Calculations on TiNb<sub>3</sub>W<sub>3</sub>Al (R3, no. 146) ([11-20] axis strained uniaxially by +0.75%) with PBEsol+DMFT yield a largest screened d-shell local moment in the paramagnetic phase of 0.083 μB, a maximum equal-time d-shell moment of 1.728 μB and a QP mass enhancement of 1.063. Calculations on CuNi2Se4 (C2/m) with PBEsol+DMFT yield a largest screened d-shell local moment in the paramagnetic phase of 0.143 μB, a maximum equal-time d-shell moment of 1.093 μB and a QP mass enhancement of 1.205. Calculations on ZrNiGe<sub>4</sub> (P4/mmm, no. 123) with PBEsol+DMFT yield a largest screened d-shell local moment in the paramagnetic phase of 0.018 μB, a maximum equal-time d-shell moment of 0.983 μB and a QP mass enhancement of 1.026. Calculations on V<sub>2</sub>Cu<sub>3</sub>Ni<sub>3</sub> (Pmmm, no. 47) with PBEsol+DMFT yield a largest screened d-shell local moment in the paramagnetic phase of 2.057 μB and a maximum equal-time d-shell moment of 2.636 μB. With PBEsol+DMFT, we obtain for BaRu<sub>2</sub>SiP (I4mm, no. 107) a largest screened d-shell local moment in the paramagnetic phase of 0.061 μB, a maximum equal-time d-shell moment of 1.416 μB and a QP mass enhancement of 1.096. Calculations on CoCu<sub>2</sub> (P-3m1, no. 164) ((0001) biaxial strain, ε = -1.5%) with PBEsol+DMFT yield a largest screened d-shell local moment in the paramagnetic phase of 0.846 μB, a maximum equal-time d-shell moment of 1.598 μB and a QP mass enhancement of 2.423. Calculations on CrPb (P2<sub>1</sub>3, no. 198) with PBEsol+DMFT (remark: not the ground state) yield a largest screened d-shell local moment in the paramagnetic phase of 4.183 μB and a maximum equal-time d-shell moment of 4.294 μB. Calculations on Co5NiSe8 (F-43m) with PBEsol+DMFT yield a largest screened d-shell local moment in the paramagnetic phase of 0.505 μB, a maximum equal-time d-shell moment of 1.567 μB and a QP mass enhancement of 1.468.